Computed values

With DFT-r2SCAN, we obtain for TiFe4Ga in F-43m a bulk modulus of 149 GPa. Calculations on C6H4N2O4 in P2_1/c with r2SCAN+rVV10 yield an elastic constant (C44) of 11.6 GPa, an elastic constant (C55) of 5.8 GPa, an elastic constant (C66) of 9.8 GPa, an elastic constant (C15) of 3.8 GPa, an elastic constant (C25) of -1.7 GPa and an elastic constant (C35) of 1.8 GPa. With r2SCAN+U shifted to the HSE06 gap, we obtain for AgCoO3 in P-1 a refractive index at 589 nm (at 51° from a) of 3.11, a refractive index at 589 nm (at 12° from b) of 3.97 and a refractive index at 589 nm (at 43° from a) of 4.17. With DFT-r2SCAN, we obtain for TmNi4Au in F-43m a states at the Fermi level per eV per atom of its element (Tm 5d) of 0.47, a states at the Fermi level per eV per atom of its element (Ni 3d) of 1.00 and a states at the Fermi level per eV per atom of its element (Au 5d) of 0.089. With DFT-r2SCAN, we obtain for YbGa4 in C2/m a mean interband ε2 from 800 to 2500 nm of 53. Calculations on Th2Zn17-type Gd2Co17 with DFT-r2SCAN yield a net magnetic moment of 0.75 μB/atom. When it is measured, the saturation moment per atom is 0.721 μB (Th2Zn17 type, 4.2 K). With r2SCAN+rVV10, we obtain for Li3VSe2S2 in Cmm2 a formation energy of -1.15 eV/atom. With DFT-r2SCAN, we obtain for Gd2Mn3Sb4S12 in P-1 a hole mass (at 11° from [1−10]) of 1.3 m_e, a hole mass (at 6° from c) of 2.1 m_e and a hole mass (at 28° from the normal to the bc plane) of 7.2 m_e. With r2SCAN+rVV10, we obtain for La4PNSe2 in P2/m a nearest neighbours (La–N) of 2.72 Å, a nearest neighbours (La–P) of 2.89 Å and a nearest neighbours (La–Se) of 3.01 Å. Calculations on La4YCu5 in P4/mmm with DFT-r2SCAN yield an interband ε2 (0.5 eV) of 37, an interband ε2 (0.75 eV) of 29, an interband ε2 (1 eV) of 23, an interband ε2 (1.25 eV) of 19, an interband ε2 (1.5 eV) of 15 and an interband ε2 (2 eV) of 12. With r2SCAN+U+rVV10 shifted to the HSE06 gap, we obtain for FeOCl in Pmmn a refractive index at long wavelengths of 2.11, an electronic permittivity of 4.46, a refractive index at 589 nm of 2.23, a birefringence at long wavelengths of 0.112, a birefringence at 589 nm of 0.143 and a Abbe number of 11. With r2SCAN+rVV10, we obtain for Tl3PrNd2Se6 in C2/m a volume of 30.5 Å³/atom. With DFT-r2SCAN, we obtain for Mn3Pt4Zn in Pmmm a field gradient Vzz (Zn) of -1.27 ×10²¹ V/m², a field gradient's asymmetry (Zn) of 0.20, a quadrupole coupling size (Zn) of 3.75 MHz and a highest NQR line (Zn) of 1.11 MHz. Calculations on NaGaGe in P6_3/mmc with DFT-HSE06 yield a computed least direct gap of 0.99 eV and a computed band gap with spin-orbit coupling of 0.62 eV. With r2SCAN+rVV10 shifted to the HSE06 gap, we obtain for MgSb4Se7 in C2/m a refractive index at long wavelengths of 4.09, an electronic permittivity of 16.8, a refractive index at 589 nm of 4.39, a birefringence at long wavelengths of 1.032, a birefringence at 589 nm of 0.754 and an onset of direct absorption at 1 per μm of 0.97 eV. Calculations on Ag5GaAl2 in Immm with DFT-r2SCAN yield a nearest neighbours (Ag–Al) of 2.70 Å and a nearest neighbours (Ga–Al) of 2.87 Å. With r2SCAN+rVV10 shifted to the HSE06 gap, we obtain for C16H16N4O3 in P-1 a computed onset above band gap of 0.01 eV, an onset of direct absorption at 10 per μm of 2.73 eV, a direct absorption at 589 nm of 0.00 per μm and an efficiency of an ideal solar cell 0.5 μm thick by direct absorption of 8.3 %. With DFT-r2SCAN, we obtain for La2Ni2Ga3Sn in Cmmm (remark: metallic, and in good metals electrons carry most of the heat) a bulk over shear modulus of 1.72, a longitudinal sound speed of 4.67 km/s, a transverse sound speed of 2.67 km/s, a mean sound speed of 2.97 km/s, a Debye temperature of 322 K and a minimum lattice thermal conductivity of 0.74 W/(m K). Calculations on CaSc3In4 in R-3m with DFT-r2SCAN yield a computed band gap of 0.00 eV. With DFT-r2SCAN, we obtain for NaTiO(PO4) in P21/c a mean electron effective mass of 4.50 m_e. Calculations on Na6H5Cl in C2/m with DFT-r2SCAN yield an electrons per atom (filled shells, H 1s) of 1.6, a band centre from the valence band top (filled shells, H 1s) of -0.65 eV, an electrons per atom (filled shells, Cl 3p) of 5.8 and a band centre from the valence band top (filled shells, Cl 3p) of -2.93 eV. With DFT-r2SCAN, we obtain for YMg4Au in P-62m a states at Fermi level with spin-orbit coupling of 0.60 per eV per atom. With r2SCAN+rVV10, we obtain for Cs2CdGeS4 in Fddd a mean Bader charge (Cs) of 0.84 e, a mean Bader charge (Cd) of 0.84 e, a mean Bader charge (Ge) of 1.41 e and a mean Bader charge (S) of -0.98 e. Calculations on LaZn6 in Pnma with DFT-r2SCAN yield an electrons per atom (filled shells, La 5d) of 3.3, a band centre from the Fermi level (filled shells, La 5d) of -2.49 eV, an electrons per atom (filled shells, La 4f) of 0.2, a band centre from the Fermi level (filled shells, La 4f) of -1.66 eV, an electrons per atom (filled shells, Zn 3d) of 10 and a band centre from the Fermi level (filled shells, Zn 3d) of -7.70 eV.